Calculated properties

We ran DFT-PBEsol on the (110) surface of CaCoTeO$_5$ (space group C2/c) (film thickness 10.1 Å) and found that its CBM depth below vacuum is 4.38 eV.
When the (010) surface of Rb$_2$CaSn$_2$Se$_4$ (space group C2/m) (film thickness 6.2 Å) is calculated with DFT-HSE06 (remark: doubtful: the cell's symmetry or starting geometry may have kept it from a lower structure), the CBM depth below vacuum is 2.61 eV.
We ran HSE12s on a 2D slab of YFBr$_2$ (space group P6$_3$/mmc) (layer count 3) and found that its CBM depth below vacuum is 3.21 eV.
We ran DFT-r2SCAN on the (11-20) surface of HNiOCl (space group P63mc) (6.6 Å film) and found that its CBM depth below vacuum is 4.82 eV.
When the (101) surface of Mn2GeSe4 (space group I-42m) (10.1 Å film) is calculated with DFT (LDA) (remark: not the ground state), the CBM depth below vacuum is 5.17 eV.
We ran DFT-HSE06 on the (110) surface of BeZnTe2 (space group I-42d) (8.3 Å film) and found that its CBM depth below vacuum is 3.00 eV.
We ran r²SCAN+rVV10 on the (010) surface of Cu$_2$HgIn$_2$S$_5$ (space group Cm) (film thickness 5.9 Å) and found that its CBM depth below vacuum is 4.69 eV.
We ran TASK on a 2D slab of ordered GaSe$_{0.5}$S$_{0.5}$ (space group Cm) (layer count 2) (remark: doubtful) and found that its CBM depth below vacuum is 2.97 eV.
We ran N12-SX on the (010) surface of CdZn3S3Se (space group Cm) (7.8 Å film) and found that its CBM depth below vacuum is 3.17 eV.
When the (110) surface of Ag$_2$PdSnF$_8$ (space group P$\bar{1}$) (film thickness 11.2 Å) is calculated with DFT-r2SCAN, the CBM depth below vacuum is 5.53 eV.
When the (11$\bar{2}$0) surface of LaCuS$_2$ (space group P3m1) (film thickness 10.1 Å) is calculated with r²SCAN+rVV10, the CBM depth below vacuum is 2.38 eV.
When the (010) surface of La2ZnPtO6 (space group P21/c) (5.7 Å film) is calculated with HISS, the CBM depth below vacuum is 5.13 eV.